DFT results

formula	system	method	remark	calculated mean energy of the second-lowest minority-spin in-gap impurity band relative to the VBM [eV]	calculated bottom of the second-lowest minority-spin impurity band in the gap above the valence band edge [eV]	calculated upper edge of the second-lowest minority-spin in-gap impurity band relative to the VBM [eV]	electron occupancy of the next-to-lowest minority-spin impurity band in the gap [%]	Hg share of the second-lowest minority-spin impurity band in the gap [%]	fraction of the second-lowest minority-spin in-gap impurity band localized on the neighbors of Hg [%]
GaN (hexagonal, P63mc) with 6.25% Hg occupancy on the Ga site (2.7×10²¹ cm⁻³)	neutral dopants on a regular lattice, r2SCAN cell of the dopant-free crystal, SOC off	TASK on r2SCAN geometries	not checked against measurements; the valence band edge is ill-defined	0.62	0.22	0.89	16	19	63